DFT results

[GGA-PBE] fct CoPt, spins alternating (110) planes: ρ0λ within the basal plane = 4.983 10⁻¹⁶ Ω m², bulk resistivity × MFP, c direction = 5.452 10⁻¹⁶ Ω m², relative energy (reference: run with ferromagnetic initial moments) = 284.4 meV per Co atom
[GGA-PBEsol] titanium niobium carbide TiNbC2 (R-3m): ρ0λ within the basal plane = 10.11 10⁻¹⁶ Ω m², bulk resistivity × MFP, c direction = 9.684 10⁻¹⁶ Ω m²
[GGA-PBEsol] InCu2 (P6/mmm): ρ0λ within the basal plane = 10.57 10⁻¹⁶ Ω m², bulk resistivity × MFP, c direction = 10.73 10⁻¹⁶ Ω m²
[GGA-PBE] gamma-TiCu (P4/nmm), at 2 GPa: ρ0λ within the basal plane = 9.753 10⁻¹⁶ Ω m², bulk resistivity × MFP, c direction = 14.00 10⁻¹⁶ Ω m²
[GGA-PBEsol] α-diplatinum silicide, at 10 GPa: ρ0λ within the basal plane = 17.24 10⁻¹⁶ Ω m², bulk resistivity × MFP, c direction = 6.151 10⁻¹⁶ Ω m²
[PBE+D3(BJ)] 1T-titanium diselenide, at 0.5 GPa: ρ0λ within the basal plane = 24.23 10⁻¹⁶ Ω m², bulk resistivity × MFP, c direction = 50.08 10⁻¹⁶ Ω m²
[GGA-PBEsol] C1 Hf1 N1 Ta1 (R3m): ρ0λ within the basal plane = 7.622 10⁻¹⁶ Ω m², bulk resistivity × MFP, c direction = 12.93 10⁻¹⁶ Ω m²
[GGA-PBEsol] Ti2MoRu intermetallic (P4/mmm): ρ0λ within the basal plane = 6.203 10⁻¹⁶ Ω m², bulk resistivity × MFP, c direction = 8.189 10⁻¹⁶ Ω m²
[GGA-PBEsol] C1 N1 V1 W1 (P3m1): ρ0λ within the basal plane = 30.90 10⁻¹⁶ Ω m², bulk resistivity × MFP, c direction = 34.82 10⁻¹⁶ Ω m²
[DFT-LDA] tungsten silicide WSi (P-6m2): ρ0λ within the basal plane = 20.62 10⁻¹⁶ Ω m², bulk resistivity × MFP, c direction = 13.72 10⁻¹⁶ Ω m²
[GGA-PBEsol] platinum cobalt silicide PtCoSi2 (P4/mmm): ρ0λ within the basal plane = 6.808 10⁻¹⁶ Ω m², bulk resistivity × MFP, c direction = 7.392 10⁻¹⁶ Ω m²
[GGA-PBEsol] TiNbCN (R3m): ρ0λ within the basal plane = 7.181 10⁻¹⁶ Ω m², bulk resistivity × MFP, c direction = 12.61 10⁻¹⁶ Ω m²
[GGA-PBE] titanium aluminide (TiAl) (I4_1/amd): ρ0λ within the basal plane = 26.59 10⁻¹⁶ Ω m², bulk resistivity × MFP, c direction = 18.45 10⁻¹⁶ Ω m²
[GGA-PBE] RuIr intermetallic (R-3m): ρ0λ within the basal plane = 3.861 10⁻¹⁶ Ω m², bulk resistivity × MFP, c direction = 4.279 10⁻¹⁶ Ω m²
[vdW-DF-C09] hcp rhenium (P6_3/mmc): ρ0λ within the basal plane = 6.724 10⁻¹⁶ Ω m², bulk resistivity × MFP, c direction = 4.429 10⁻¹⁶ Ω m²
[GGA-PBEsol] niobium dicarbide (NbC2) (P6/mmm): ρ0λ within the basal plane = 4.312 10⁻¹⁶ Ω m², bulk resistivity × MFP, c direction = 4.009 10⁻¹⁶ Ω m²